First-principles data

Compound  Space group  Case  Functional  Remark  Result
gaseous SiFI2  -  name: fluorodiiodosilyl radical  binary-encounter-Bethe (BEB) theory on Hartree-Fock orbitals with an ωB97M-V threshold  not checked against measurements  maximum of the total ionization cross section σ_ion(E) for electron collisions 13.5 Å²; electron energy E_max at peak ionization cross section 60 eV
layered hexagonal (held flat) Al0.67Sc0.33N with Y on 8.33% of the cation sites  -  clamped to the wurtzite phase's (0001) plane at -1% biaxial strain, one quasi-random Al28Sc16Y4N48 cell  r²SCAN+rVV10  -  average effective coordination number of N 3.4; average bond length lav of N 1.912 angstrom
F-atom loss on electron ionization of gaseous TaF5(CO) (products: TaF4(CO)⁺ + F + 2 e⁻)  -  -  PBE0-D3(BJ)//ωB97X-D3(BJ)  not checked against measurements  reaction threshold energy from thermochemistry at 0 K 13.07 eV
diamond-cubic Ge  Fd-3m  Ta on Ge's site, net spin 1 μB at charge 0 and 2 μB at charge -1  HISS  this method missed its lab check  trap level Et − Ev (0/-1) 0.48 eV; trap depth Ec − Et (0/-1) 0.58 eV